First-principles data

Task: estimate the r²SCAN+rVV10 with HSE06 band edges result for a Se-on-Te antisite in SbAsTeSe$_2$ (R3m) (under the most favorable growth conditions for the defect).
Answer: defect formation energy of the 0 charge state for E$_F$ at the valence band edge 0.24 eV

Q: What does HSE06 hybrid DFT give for H$_\text{i}$ migration in tetragonal zirconium oxide (1+ charge state) (remark: this method missed its lab check)?
A: The three-dimensional diffusion barrier is 0.37 eV.

Task: estimate the r²SCAN+rVV10 with HSE06 band edges result for As on Si's site in SiSe2 (I4/mcm) (in the growth that favours it most).
Answer: defect formation energy of the +1 charge state for E$_F$ at the valence band edge 0.54 eV, defect formation energy of the 0 charge state for E$_F$ at the valence band edge 1.06 eV and defect formation energy of the -1 charge state for E$_F$ at the valence band edge 2.44 eV

Q: What does r²SCAN with HSE06 band edges give for substitutional Er in elemental silicon?
A: The N$_{unpaired}$ (excluding 4f, q = +1) is 0.00, the N$_{unpaired}$ (excluding 4f, q = 0) is 1 and the N$_{unpaired}$ (excluding 4f, q = -1) is 0.00.

Q: What does HSE06 hybrid DFT give for substitutional N on the C site paired with a Si-site vacancy in 4H-carborundum (P6$_3$mc) (remark: N_C–v_Si can rearrange into a lower defect; v_Si(-4) may not be converged; v_Si can rearrange into a lower defect)?
A: The binding energy (energy cost of separating the pair) for (N$_\text{C}$-V$_\text{Si}$)$^{3-}$ from N$_\text{C}^{+}$ + V$_\text{Si}^{4-}$ is 3.52 eV.

Q: What does r²SCAN+rVV10 with HSE06 band edges give for a S-on-Cd antisite in ordered CdSe$_{0.25}$S$_{0.75}$ (Pmn2$_1$) (2a site (0, 0.82, 0.48), most favorable growth conditions for the defect)?
A: The energy of defect formation with the Fermi level at the gap centre is 2.21 eV.

Task: estimate the r²SCAN with HSE06 band edges result for substitutional Nd on the Ca site in antiperovskite Ca$_3$BiN (Pm$\bar{3}$m) (under the most favorable growth conditions for the defect).
Answer: energy of defect formation with the Fermi level at the gap centre -0.19 eV

Q: What does r²SCAN+rVV10 give for ScAt3 (C2/m) (remark: One compound that might be among its lowest competing phases, Sc12At25 (structure by analogy, space group P-1, with 74 atoms in its primitive cell), went uncalculated, so the energy above the hull may be too low)?
A: The formation energy relative to the convex hull is 0.0 meV atom⁻¹.

Q: What does r2SCAN meta-GGA give for a (001) slab of Ti$_8$PdZn$_3$ (P4/mmm) (terminated by Ti over Ti, Zn, Ti and Ti)?
A: The work function is 3.6 eV.

Q: What does r²SCAN+rVV10 with HSE06 band edges give for substitutional Sr on the Ag site in BaAgTeF (P4/nmm)?
A: The unpaired electron number in the q = +1 state is 0.00, the unpaired electron number in the q = 0 state is 1 and the unpaired electron number in the q = -1 state is 0.00.

Q: What does DD-RSH-CAM give for a P-site vacancy in CdSiAsP (Cc) (remark: further charges may be stable)?
A: The ε(+/3+) − E$_v$ is 0.19 eV, the E$_c$ − ε(+/3+) is 1.64 eV, the ε(0/+) − E$_v$ is 0.62 eV, the E$_c$ − ε(0/+) is 1.21 eV, the ε(-/0) − E$_v$ is 0.65 eV and the E$_c$ − ε(-/0) is 1.19 eV.

Task: estimate the r2SCAN meta-GGA result for a (110) slab of ordered Cu$_2$Cd$_{0.5}$Zn$_{0.5}$SnS$_4$ (P$\bar{4}$2m) (terminated by Cu$_4$S$_4$ over CdZnSn$_2$S$_4$ and, on the other side, terminated by CdZnSn$_2$S$_4$ over Cu$_4$S$_4$).
Answer: average surface energy 0.53 J m⁻² and average of the principal surface stresses (mean of both faces, tension positive) 0.5 N/m